Simulation summary

Crystal; System; Method; Remark; log10 of the ratio of the uptake rate on Mo(110) to that on SiO2 at 250 °C; log10 of the ratio of the uptake rate on Mo(110) to that on SiO2 at 400 °C; log10 of the ratio of the uptake rate on Mo(110) to that on SiO2 at 550 °C
bare Mo(110) vs. a-SiO2 (4.1 OH/nm²); "initial uptake of MoCl5 after the inhibitor N,N-dimethylaniline (100 Pa; a layer with a one-molecule gap in each cell wherever it stays), precursor pressure of 10 Pa"; transition-state theory on optB88-vdW//r2SCAN+rVV10 (no better than guessing on published processes); "r2SCAN+rVV10 missed its lab check on sticking probabilities; first steps on ideal surfaces, not a film's selectivity; one patch of a glass that a learned potential made; the slab has a lower form; this approach missed its lab check on selectivity; uptake on Mo(110) may be too high; uptake on SiO2 may be too low"; 0.0; 0.4; 1.0